DFT (PBE) gives LiRhBe8 (P-6m2) a net moment of 0.00 μB/atom.